Calculated properties

orthorhombic SrTiNi2Zn (Amm2), -2% biaxial strain parallel to (001) by PET-OMat-S (machine-learned potential) -> cell volume per atom 18 Å³ per atom
MgNiTi2O6 (R3), +1% biaxial strain in the (0001) plane by DFT-PBEsol -> strain component in the direction normal to (0001) -0.830 %
orthorhombic Ti2NbVN4 (Pmmm), -3% (001) biaxial strain, out-of-plane dimension fixed by DFT (r2SCAN) -> electronic DOS in a window of about ±0.2 eV centered on the Fermi energy 0.514 states/eV per atom, elastic strain energy 43.34 meV/atom, average in-plane normal stress (+ tensile, − compressive) -25.34 GPa
monoclinic K3GaSe3 (P21/c), -1.5% biaxial strain parallel to (010) by DFT-PBE -> cell volume per atom 32 Å³ per atom
trigonal AlBN2 (P-3m1) by rev-vdW-DF2 -> formation energy from the elements -0.5 eV atom⁻¹
wurtzite SiGe (P63mc), +1.2% biaxial strain parallel to (11-20) by PBE0 -> calculated minimum direct band gap 1.722 eV
LiGa3 (Pm-3m) by DFT (r2SCAN) (remark: doubtful) -> mean carrier speed at the Fermi energy 13.81 10⁵ m/s
tetragonal Ge3S2Se (I4/mmm) by DFT-PBE -> cell volume per atom 21 Å³ per atom